| crystal | symmetry | system | theory | remark | result |
|---|---|---|---|---|---|
| tetragonal Mg3BN3 | P4/mmm | Ga substitutional on B (Ga_B), 1 in 8 | LDA | doubtful: it includes the strain energy of another functional's geometry | substitutional energy 3.02 eV |
| tetragonal Ni3Rh | I4/mmm | - | PBEsol | - | magnetic moment 0.67 μB/atom |